DFT results

## orthorhombic ZnGeN2(010), slab thickness = 16.2 Å
PBE results
computed smallest direct gap: 1.541 eV
observed: bulk ZnGeN2 (orthorhombic, Pna21): band gap 3.3 eV

## Mo4S4SeTe3 [#156], Br_{Te} center (site 3 of 3), 1 out of 9
rev-vdW-DF2 results
lattice constant a: 3.308 Å
lattice constant c: 26.12 Å
mean distance from the doped site to its 3 nearest neighbours: 2.638 Å
change in volume per atom: -0.705 %

## ScBi2FeO6 [#146], Fe_{Bi}[0] center (site 2 of 2), 30-site supercell
PBEsol results
remark: not the ground state
mean outward shift of the defect site's first shell of neighbours: -0.194 Å
largest shift of a host atom: 0.327 Å

## In2Ga2Se3Te [#156], Ge_{Ga} center (site 1 of 2), dopant: Ge, 12.5%
HSE06+D3(BJ) results
remark: doubtful
net spin moment of the cell: 0.000 μB
largest spin moment on one atom: 0.000 μB

## hexagonal InGaO3(10-10) [#194], slab thickness = 8.6 Å
PBE results
ionization energy: 6.04 eV

## MgTiO3, (0001)-oriented slab, t ≈ 9 Å, outermost Mg atoms replaced with Sn
LDA results
electron affinity: 3.23 eV

## Hf2TiZrS8 [#10]
MACE-MPA-0+D3(BJ) (machine-learned potential) results
shear modulus (Hill average): 26.04 GPa
Young's modulus (Hill average): 65.43 GPa
highest zone-centre vibration of the computed cell: 335.8 cm⁻¹
Poisson's ratio (Hill average): 0.256

## GeSb2SeTe3, two-dimensional crystal
PBE results
remark: doubtful
ionization energy: 4.89 eV

## TaNb3N4 [Pmm2], neutral Ta vacancy, 32-atom cell
r2SCAN results
mean outward shift of the defect site's first shell of neighbours: 0.095 Å
largest shift of a host atom: 0.130 Å

## Al2Ga6Te3Se3S2 [Pm]
PET-OMAD-S+D3(BJ) (machine-learned potential) results
formation energy: -0.45 eV per atom

## SnWS2Se2 [#187]
LDA results
computed band gap: 0.00 eV

## MoCr2Ge6 [C222], (001) surface, 13.4 Å film
LDA results
remark: doubtful
work function: 4.45 eV

## NbWS3Se [#156], Bi_{Nb} center, 1 out of 4
PBE+D3(BJ) results
substitution energy: 4.82 eV

## Ga2AlAs3(010) [#44], slab thickness = 18.1 Å
HSE06@PBE results
ionization energy: 5.44 eV

## Bi2Sb2S3Se3 [Cm], neutral Se-on-Bi antisite (next to 3 S and 3 Se), 30-atom cell, from the pure elements
SevenNet-0+D3(BJ) (machine-learned potential) results
formation energy: 1.29 eV

## LuNiP [F-43m], (110) surface, 10.2 Å film
LDA results
work function: 3.79 eV

## Hg2P3Cl(001) [#15], slab thickness = 15.0 Å
PBE results
remark: doubtful: it includes the strain energy of another functional's geometry
surface energy: 0.63 J/m²

## ordered Sn0.5Si0.5O2 [#4], N_{O} center (site 3 of 8), 1 out of 16
PBE+D3 results
remark: doubtful: it includes the strain energy of another functional's geometry
substitution energy: 4.96 eV

## LuS [P63/mmc], (10-10) surface, 9.4 Å film
vdW-DF2 results
work function: 3.41 eV

## Pr(111) [#225], slab thickness = 5.2 Å
PBEsol results
surface energy: 1.07 J/m²

## PbHCl [P63/mmc], (11-20) surface, 7.8 Å film
r2SCAN results
remark: doubtful: it includes the strain energy of another functional's geometry
surface energy: 0.10 J/m²

## beta-BeO, Ga_{Be} center, 1 out of 16
r2SCAN results
net spin moment of the cell: 1 μB
largest spin moment on one atom: 0.334 μB

## IrPt3Al6 [P3m1], neutral Pt vacancy (site 2 of 3), 30-atom cell
PBEsol results
mean outward shift of the defect site's first shell of neighbours: 0.007 Å
largest shift of a host atom: 0.128 Å

## YOCl(101) [#129], slab thickness = 6.6 Å
SCAN results
ionization energy: 6.75 eV

## Pt(110) [#225], slab thickness = 4.2 Å
r²SCAN+rVV10 results
work function: 5.40 eV
observed: work function 5.5 eV (single crystal, (110) face)

## Ge2BiSb3Te8 [Pm], neutral Cu interstitial, 28-atom cell, from the pure elements
PBEsol results
formation energy: 0.51 eV

## BiFe2AlO6 [#146], Li_{i}[0] center, 40-site supercell
r²SCAN0 results
computed gap between filled and empty levels: 1.982 eV
net spin moment of the cell: 1 μB
largest spin moment on one atom: 4.007 μB

## Zn2SiO4-II(110), slab thickness = 9.9 Å
PBEsol results
computed band gap: 2.22 eV
observed: bulk Zn2SiO4 (willemite, R-3): band gap 5.4 eV

## ScSbSe2Te [R3m], sheet, 1 layer
HSE06 results
remark: doubtful
ionization energy: 4.94 eV

## WMoAl10 [P312]
PBE results
density of states within about 0.4 eV of the Fermi level: 0.187 states/eV per atom

## AlBN2 [P3m1], (11-20) surface, 8.6 Å film
PBEsol results
ionization energy: 5.19 eV

## BiSb3Se3Te3, two-dimensional crystal
PBE results
computed widest gap near the Fermi level: 0.616 eV
computed gap between filled and empty levels: 0.616 eV